- 4H-SiC (P63mc), interstitial Mo, 4H polytype, neutral, 1e20 defects/cm³, 300 K, relaxation-time approximation: PBEsol (partly with r2SCAN force constants) + T-matrix and Boltzmann transport (remark: the same calculation in r2SCAN missed its lab check; from a small supercell, whose images affect the defect strongly; the force constants are rough) phonon frequency at 50% cumulative lattice thermal conductivity 2.3 THz, phonon mean free path (MFP) at which cumulative κ reaches 50% of the total 1400 nm
- monoclinic hafnium oxide, indium at the hafnium position (In_{Hf}), charge -1, no free-carrier scattering, 1e20 defects/cm³, 300 K, relaxation-time approximation: PBEsol (partly with r2SCAN force constants) + T-matrix and Boltzmann transport (remark: the same calculation in r2SCAN missed its lab check on dopants that give free carriers; the defect's scattering is probably a little low; the host's anharmonic force constants fit less well than usual) phonon frequency at 50% cumulative lattice thermal conductivity 2.2 THz, phonon mean free path (MFP) at which cumulative κ reaches 50% of the total 41 nm